Computed values

r²SCAN+rVV10 gives the reaction Si(nBu)(OH)3 → C4H11O3Si* + H* (by O-H scission, opening one of the surface's Si-O bonds; Si(nBu)(OH)3 = butyltrihydroxysilane) on SiOCH model surface of methylated a-SiO2 (2.8 Si-CH3/nm², 1.4 OH/nm²) (1.45 nm² cell) (remark: one patch of a glass that a learned potential made; the slab may have a lower form) a dTS(H–O) of the bond formed in the reaction of 1.25 angstrom, a dTS(O–Si) of the bond formed in the reaction of 1.75 angstrom, an O–H separation at the saddle point for the bond that breaks of 1.16 angstrom, an O–Si separation at the saddle point for the bond that breaks of 1.87 angstrom, a lower bound on the imaginary frequency of the transition state of 960 cm^-1 and a ZPE(TS) − ZPE(separated reactants) of -0.02 eV.
r²SCAN+rVV10 predicts that the reaction Si-H* + SiMe3(OMe) → Si-SiMe3* + MeOH (ligand exchange on a hydrogen-ended surface) on Si(100)-(2×1), with one H on each dimer atom (1.18 nm² cell) has a transition-state interatomic distance of the H–O bond made in the reaction of 0.99 angstrom, a transition-state interatomic distance of the Si–Si bond made in the reaction of 2.83 angstrom, a transition-state interatomic distance of the Si–H bond broken in the reaction of 2.29 angstrom, a transition-state interatomic distance of the Si–O bond broken in the reaction of 1.93 angstrom and a lower bound on the imaginary frequency of the transition state of 99 cm^-1.
r²SCAN+rVV10 gives the reaction O-H* + Hf(OtBu)4 → O-Hf(OtBu)3* + tBuOH (Hf(OtBu)4 = tetrakis(tert-butoxo)hafnium) on Cu native-oxide surrogate, Cu2O(100) with 5.6 bridging OH per square nanometer (1.43 nm² cell) (remark: crowded by its periodic images) a dTS(H–O) of the bond formed in the reaction of 1.28 angstrom, a dTS(Hf–O) of the bond formed in the reaction of 2.15 angstrom, an O–H separation at the saddle point for the bond that breaks of 1.17 angstrom, a Hf–O separation at the saddle point for the bond that breaks of 2.18 angstrom, a lower bound on the imaginary frequency of the transition state of 881 cm^-1 and a ZPE(TS) − ZPE(separated reactants) of -0.04 eV.
r²SCAN+rVV10 gives the reaction BuCCH → C6H9* + H* (by C-H scission; BuCCH = 1-hexyne) on amorphous HfO2 with 6.7 OH per nm² (1.19 nm² cell) (remark: one patch of a glass that a learned potential made) a dTS(H–O) of the bond formed in the reaction of 1.21 angstrom, a dTS(C–Hf) of the bond formed in the reaction of 2.47 angstrom, a C–H separation at the saddle point for the bond that breaks of 1.38 angstrom and a lower bound on the imaginary frequency of the transition state of 820 cm^-1.
r²SCAN+rVV10 predicts that the reaction O-H* + HfCp(OMe)3 → O-Hf(C5H5)(OMe)2* + MeOH (HfCp(OMe)3 = (cyclopentadienyl)trimethoxohafnium) on amorphous TiO2 with 4.1 OH/nm² (1.46 nm² cell) (remark: one patch of a glass that a learned potential made) has a dTS(H–O) of the bond formed in the reaction of 1.26 angstrom, a dTS(Hf–O) of the bond formed in the reaction of 2.26 angstrom, an O–H separation at the saddle point for the bond that breaks of 1.18 angstrom and a lower bound on the imaginary frequency of the transition state of 1024 cm^-1.
r²SCAN+rVV10 gives the reaction MeOH → OMe* + H* (dissociative adsorption) on Ru(0001), with a quarter layer of O in hcp hollows (2×2) (1.01 nm² cell) a transition-state interatomic distance of the H–O bond broken in the reaction of 1.48 angstrom and a lower bound on the imaginary frequency of the transition state of 97 cm^-1.
r²SCAN+rVV10 gives the reaction O-H* + butanal → O-(butanal·H)* on amorphous WO3 surface bearing 4.1 OH groups per square nanometer, a model of the native oxide on W metal (1.46 nm² cell) (remark: one patch of a glass that a learned potential made) a dTS(H–O) of the bond formed in the reaction of 1.09 angstrom, a dTS(C–O) of the bond formed in the reaction of 1.97 angstrom, an O–H separation at the saddle point for the bond that breaks of 1.33 angstrom, a lower bound on the imaginary frequency of the transition state of 176 cm^-1 and a ZPE(TS) − ZPE(separated reactants) of 0.05 eV.
r²SCAN+rVV10 predicts that the reaction AcOH → OAc* + H* (by O-H scission; AcOH = acetic acid) on amorphous Al2O3 with 7.2 OH/nm² (1.11 nm² cell) (remark: one patch of a glass that a learned potential made; the slab has a lower form) has a dTS(H–O) of the bond formed in the reaction of 1.15 angstrom, a dTS(O–Al) of the bond formed in the reaction of 1.87 angstrom, an O–H separation at the saddle point for the bond that breaks of 1.30 angstrom and a lower bound on the imaginary frequency of the transition state of 320 cm^-1.